Calculated properties

Formula & Case & Functional & Remark & ¹¹⁵In quadrupole coupling C_Q (eQV_zz/h) [MHz] & Asymmetry parameter η of the electric field gradient tensor \\
\hline
InGaZnO4 in the amorphous phase & In atom (neighbours O at 2.13, 2.19, 2.20, 2.20 and 2.27 Å; H at 1.94 Å; nearest metal Zn at 3.15 Å; 1.94 Å from the defect) at an O vacancy holding two H (charge +2; as one H on metal and a hydroxyl; the missing O was bonded to 3 In and 1 Ga; nearest metals In at 2.1 Å, In at 2.2 Å, Ga at 2.3 Å, In at 2.4 Å and Ga at 3.4 Å) & HSE06 on r2SCAN geometries & such values missed their lab check, which had only other elements; a learned potential made the glass & -142 & 0.20 \\